Simulation summary

formula; symmetry; system; method; remark; result
ordered AgCd0.5Zn1.5GaS4; P1; -; r²SCAN; -; "modulus of elasticity in shear 25 GPa; Young's modulus E 68 GPa"
GdO8TlW2; C2/c; -; r2SCAN+U, with HSE06's ε∞; -; total (electronic + ionic) dielectric constant 17.5
Cu3NbTe2Se2; Cmm2; -; HSE06; -; theoretical Eg 1.60 eV
As3LaRh6Si; P-6m2; -; r2SCAN, with independent particles; -; "193 nm k value of the film 1.88; optical constant n of the film at a wavelength of 193 nm 1.89"
ordered Sc2Te2.5Se0.5; C2/m; -; Boltzmann equation in r2SCAN; -; "coherence fraction κC/(κP + κC) at 300 K from r2SCAN BTE calculations 5.00 %; r2SCAN Boltzmann-equation mean phonon linewidth relative to frequency at 300 K 2.10 %"
CuF4Pd; P21/c; -; r²SCAN; the magnetic order is undecided; "largest atom-resolved magnetic moment 0.71 Bohr magnetons; Js 0.15 T; energy of the lowest non-ferromagnetic order relative to the ferromagnetic state 1 meV per magnetic atom"
BaCrF5; P212121; -; r²SCAN; -; "ρ_calc 4.84 g cm⁻³; E_hull (compound itself excluded from the hull) -78 meV atom⁻¹; cohesive energy per atom 5.06 eV atom⁻¹"
monoclinic FeO4P; -; (001) surface; r2SCAN+U; -; surface energy σ 0.63 J m-2